Computed values

crystal; symmetry; case; method; remark; result
HfF4(100) with one added HfF4 unit; -; reaction Hf* + 4 F* + 4 Si(CH3)3(OCH3)(g) → Hf(OCH3)4(g) + 4 SiF(CH3)3(g) at the added Hf atom (originally bonded to 6 F), 1.52 nm² cell; r2SCAN+rVV10; this method missed its lab check on which materials etch; overall reaction energy per removed atom 1.81 eV
unmodified GaN (10-10) surface; -; ordered monolayer of the thiol C10H5F17S (R-SH → RS* + H*, R = 1H,1H,2H,2H-perfluorodecyl, H* on a surface anion), molecular coverage 2.03 nm⁻², 1 per periodic cell; BEEF-vdW on rev-vdW-DF2 geometries; "this kind of calculation missed its lab check; such changes were mostly too negative"; work function change upon coating (vacuum level shift, no band bending) 0.23 eV
CH3CH(CH3)NH2* on Al/Cu-terminated η2-CuAl(001), Miller indices in the b < c < a setting; -; -; rev-vdW-DF2; -; "shortest N–Al bond length between adsorbate and surface 2.06 Å; d_C–C of the adsorbed species 1.52 Å; intramolecular C–N bond length of the adsorbed species 1.50 Å"
aluminum nitride; -; Be_Al-S_N associate, charge +1, spin 1/2, about Cs symmetry, nucleus: Al with 4 N at 1.87 to 1.90 Å, 1.9 Å from the atom with the most spin, mean of 2 alike; DFT-HSE06; the isotropic part lacks core polarization; "²⁷Al isotropic hyperfine coupling constant -27.1 MHz; ²⁷Al anisotropic hyperfine constant b (A∥ = a + 2b) 1.22 MHz"
clean Mo(110) surface; -; "band of the up-and-down vibration of H bonded to three Mo (mixed with the in-plane vibration of H bonded to three Mo; one mode per cell) at the reacting site before the step SiH3* → SiH2* + H* (earlier: SiH4 dissociates at its bond to H), cell area 1.1 nm²"; DFT-PBEsol; not checked against measurements; infrared intensity per cell for polarization perpendicular to the surface 0.1 km/mol
amorphous In-Ga oxide (In:Ga = 1:1); -; "O atom (bonded to 2 In and 2 Ga; 3.87 Å from the defect) at an O vacancy holding two H (charge 0; as two H on metals; the missing O was bonded to 3 In and 1 Ga; nearest metals In at 1.9 Å, In at 2.1 Å, Ga at 2.4 Å, In at 2.5 Å and In at 3.9 Å)"; HSE06 on r2SCAN geometries; "such values missed their lab check; a learned potential made the glass; the sign means little, as η is near 1"; NQCC C_Q for ¹⁷O -2.41 MHz
4H-silicon carbide; -; Sc_Si-V_C associate, 4H polytype, charge +1, on the C site with 4 Si at 1.88 to 1.90 Å and the Si site with 4 C at 1.88 to 1.89 Å, atom: Si with 3 C at 1.83 to 1.86 Å, 2.0 Å from the defect; HSE06 ΔSCF on r2SCAN geometries; "such values missed their lab check; the frozen core may make Si's shifts 10 to 20% too large"; "Si 2p BE shift referenced to the same crystallographic site in the pristine host 0.67 eV; Si 2p BE shift referenced to the mean over Si sites in the pristine host 0.65 eV"
cadmium telluride; No. 216; under uniaxial compression along [111], all other stress components relaxed; DFT-r2SCAN; -; "ε_trans (⊥ load, ⊥ [1-10]) at ε_axial = −0.8% 0.2 %; ε_trans (⊥ load, ⊥ [1-10]) at ε_axial = −2% 0.6 %; ε_trans (⊥ load, ⊥ [1-10]) at ε_axial = −4% 1.2 %; ε_trans (⊥ load, ⊥ [1-10]) at ε_axial = −6% 1.8 %; ε_trans (⊥ load, ⊥ [1-10]) at ε_axial = −8% 2.4 %; ε_trans (⊥ load, ⊥ [1-10]) at ε_axial = −10% 3.1 %"